First-principles data

Sc₂Ge₂Se₂S₃ in P3m1, biaxial ε∥ = +0.5%, (0001) plane; r²SCAN+rVV10; energy relative to the unstrained structure 0.441 meV atom⁻¹; average of the two in-plane principal stresses (tension taken as positive) 0.647 GPa
Ga7P4Sb3 in Cm; PET-MAD-S 1.6 (machine-learned potential); formation energy from the elements -0.34 eV per atom
α-cesium lead bromide, -3% strain applied along the [110] axis; GW (G0W0@PBE); calculated direct band gap 2.251 eV
GeZrN₂ in P4/mmm; PET-OMat-S (machine-learned potential); softest optical mode frequency at q = 0 (negative if unstable) -176.8 cm^-1
Cd₂PF in R3̄m, at p = 10 GPa; DFT-PBEsol; V/N 14.8 Å3/atom
Y₂Sc₂AlInN₆ in P2/m, biaxial ε∥ = -4.5%, (001) plane; DFT-r2SCAN (remark: doubtful); hole conductivity effective mass (directional harmonic mean) 0.469 m₀
Mn₃Cu₃CdAl₅ in P4mm; DFT-PBEsol; D(E) averaged from about 0.4 eV below to about 0.4 eV above EF 0.478 states/eV per atom; near-EF spin polarization -23.24 %; largest local magnetic moment (spin contribution) 2.621 μ_B
WReSe₃Te in P3m1; rev-vdW-DF2; second-order elastic constant C33 48.09 GPa; second-order elastic constant C44 12.98 GPa; polycrystalline Poisson's ratio ν (Hill average) 0.235